{"compound": "KBrF6", "space_group": "R-3m", "system": "substitutional Rb impurity at the K site, 1 in 8", "method": "r2SCAN", "substitution energy [eV]": -0.07}
{"compound": "In3Ga2AlAs6", "space_group": "P2", "system": "substitutional Pb impurity at the In site (site 2 of 2), 1 in 6", "method": "r²SCAN+rVV10+SOC", "remark": "doubtful: it includes the strain energy of another functional's geometry", "substitution energy [eV]": 1.55}
{"compound": "ZrTi2Pt3Si3", "space_group": "P3m1", "system": "As substituting for Si (site 1 of 3), 1 in 12", "method": "LDA", "remark": "doubtful: it includes the strain energy of another functional's geometry", "substitution energy [eV]": 1.01}
{"compound": "wurtzite ZnO", "space_group": "P63mc", "system": "As substituting for Zn, 1 in 24", "method": "LDA", "remark": "doubtful: it includes the strain energy of another functional's geometry", "substitution energy [eV]": 3.22}